Computed values

| crystal | space group | case | theory | remark | result |
|---|---|---|---|---|---|
| intermetallic Ti2TaW5 | C2/m | (001) plane strained biaxially by +4.5% | r²SCAN | without LO-TO splitting | highest optical phonon frequency at Γ 295 cm⁻¹ |
| yttrium gallium nitride YGa4N5 | I4/m | - | LDA | - | computed smallest valence-to-conduction band gap at the same k-point 1.344 eV |
| vanadium rhenium copper arsenide V2ReCuAs2 | Imma | - | HSE06 | - | electronic DOS in a window of about ±0.4 eV centered on the Fermi energy 0.356 states/eV per atom; frequency of the highest optical mode at Γ in the computed cell 337.2 cm⁻¹ |
| intermetallic Mn2CoIn | P4mm | - | AM05 | - | electronic DOS in a window of about ±0.2 eV centered on the Fermi energy 1.176 states/eV per atom; mean carrier speed at the Fermi energy 1.674 10⁵ m/s; near-E_F spin polarization 0.28 %; largest atomic spin magnetic moment 2.138 μB |